Calculated properties

PBE gives the (100) facet of TiNiGe<sub>2</sub> (space group Pmn2<sub>1</sub>) (7.7 Å slab) (remark: doubtful: it includes the strain energy of another functional's geometry) a surface energy γ of 1.0 J/m^2.
PBE+D3(BJ) predicts that Cl substituting for Te in WMoS3Te (space group P3m1) (1 in 4) has a ΔE<sub>sub</sub> of -0.4 eV.
HSE06 gives a neutral As vacancy (VAs) in KZnAs (space group P6<sub>3</sub>/mmc) (24-atom supercell) (remark: doubtful: the step to a band edge, which was taken from another method's bands, may not hold here) a calculated HOMO-LUMO energy gap ΔE<sub>HL</sub> of 0.000 eV.
PBE predicts that a neutral Te interstitial in YLaSb2Te2 (space group P4mm) (24-atom cell, from the pure elements) (remark: doubtful: it includes the strain energy of another functional's geometry) has a defect formation energy of 4.5 eV.
PBEsol gives CoNiTi<sub>2</sub>O<sub>6</sub> (space group R3) a formation energy per atom of -2.1 eV atom⁻¹.
As measured, Zn2SnO4 (Fd-3m) has an electron affinity of 4.1 eV. PBE gives the (010) facet of Zn<sub>2</sub>SnO<sub>4</sub> (space group Pbam) (4.9 Å slab) a CBM depth below vacuum of 4.6 eV.
HSEsol predicts that a nanosheet of Bi<sub>4</sub>Sb<sub>2</sub>S<sub>9</sub> has a VBM depth below vacuum of 6.4 eV.
r²SCAN gives the (11-20) facet of PbSiGe<sub>2</sub> (space group P3m1) (8.3 Å slab) (remark: doubtful: it includes the strain energy of another functional's geometry) a surface energy γ of 0.7 J/m^2.